* amorphous InGaZnO4, O atom (bonded to 1 In, 1 Ga and 2 Zn; 2.81 Å from the defect) at an O vacancy (charge +2; the missing O was bonded to 3 In and 1 Zn; nearest metals In at 2.2 Å, Zn at 2.3 Å, In at 2.4 Å, In at 2.6 Å and Ga at 3.1 Å): DFT-r2SCAN (remark: not checked against measurements; a learned potential made the glass; without the cell's charged background, about 0.2 eV higher per unit of positive charge; with the core hole its sign may differ) O 1s BE shift (initial state only) vs. mean O BE of the defect-free film 0.39 eV, change in the atom's initial-state O 1s binding energy on introducing the defect 0.36 eV